Calculations on IrCu<sub>8</sub> (I4/mmm) (+1.5% uniaxial strain along [110]) with DFT-HSE06 yield a theoretical bandgap of 0.00 eV. Calculations on AgCu (Amm2) with r2SCAN+SOC yield an electronic DOS in a window of about ±0.2 eV centered on the Fermi energy of 0.314 states/eV per atom. Calculations on Cd<sub>2</sub>Hg<sub>2</sub>SeTe<sub>3</sub> (Pmm2) with DFT (LDA) yield a Hill shear modulus of 14.80 GPa, a VRH Young's modulus of 40.33 GPa, a ν (Hill average) of 0.362, a polycrystalline longitudinal sound velocity of 3.100 km/s, a polycrystalline transverse sound velocity of 1.440 km/s and a θ<sub>D</sub> from elastic constants of 152.7 K. With DFT-r2SCAN, we obtain for Be2Hg2STe3 (Pmm2) (remark: without LO-TO splitting) a maximum zone-center phonon frequency (no LO-TO splitting) of 485 cm⁻¹. With MS2, we obtain for LiCo2Ge (Fm-3m) an electronic DOS in a window of about ±0.2 eV centered on the Fermi energy of 0.348 states/eV per atom and an avg. Fermi velocity v<sub>F</sub> of 5.936 10⁵ m/s. Calculations on CaLi2 (Fd-3m) with LDA (VWN) yield a theoretical bandgap of 0.00 eV. Calculations on La2CSe (P63/mmc) with DFT-HSE06 (remark: without LO-TO splitting) yield a maximum zone-center phonon frequency (no LO-TO splitting) of 473 cm⁻¹. With r2SCAN+D3(BJ)-ATM, we obtain for Mg<sub>2</sub>VI<sub>6</sub> (P-31m) a largest atomic spin magnetic moment of 2.783 μ_B. Calculations on CuAl2AsS2 (I-4m2) with DFT-PBEsol yield an incompressibility of 84 GPa. With DFT-PBEsol, we obtain for HfZr<sub>3</sub>Pt<sub>8</sub> (Immm) a theoretical bandgap of 0.00 eV. With DFT-HSE06, we obtain for HPbSeCl (C2/m) (+3% biaxial strain in the (001) plane) a theoretical bandgap of 2.44 eV. Calculations on BaMg<sub>2</sub>AgZn (I4mm) with DFT-HSE06 yield a wavenumber of the lowest-lying optical phonon at the Brillouin zone centre (negative if imaginary) of 78.76 cm⁻¹. Calculations on Pd2PtSn (P4/mmm) (-4.5% biaxial strain in the (001) plane, other dimensions held) with HISS (remark: doubtful: the average over energy may be far from the value at the Fermi level itself, and can even change the other way) yield an electronic DOS in a window of about ±0.2 eV centered on the Fermi energy of 0.209 states/eV per atom. Calculations on Y3ZrO (Pm-3m) with SevenNet-l3i5 (machine-learned potential) yield a ΔE<sub>f</sub> of -1.10 eV atom⁻¹. Calculations on CsPN<sub>2</sub> (Fd-3m) with DFT (LDA) yield a ΔE<sub>f</sub> of -0.85 eV atom⁻¹. Calculations on GaAl<sub>3</sub>As<sub>3</sub>Sb (Cm) with DFT-r2SCAN yield a ΔE<sub>f</sub> of -0.49 eV atom⁻¹.